Task: estimate the r2SCAN+rVV10 result for the band of the Si-H stretch of SiH bonded to three Si (3 modes per cell) at the reacting site after the step SiH2Cl2(g) → SiHCl2* + H* (at two neighbouring top atoms (bare Si and bare Si)) on otherwise H-terminated Si(111) (1.2 nm² surface cell) (remark: the product may have lower forms).
Answer: average interatomic distance in the bonds that stretch 1.491 angstrom and longitudinal interatomic force constant (Cartesian IFC) of the bond 16.2 eV/Å²

Q: What does PBEsol give for the band of the N-H stretch of NH bonded to Hf and Si (one mode per cell) at the reacting site after the step N-H* + Hf(NEtMe)4 → N-Hf(NEtMe)3* + HNEtMe on NH2-terminated α-cristobalite SiO2(101) (4.9 NH2/nm²) (1.6 nm² surface cell) (remark: one of several forms of this termination; the product may have lower forms)?
A: The average interatomic distance in the bonds that stretch is 1.029 angstrom.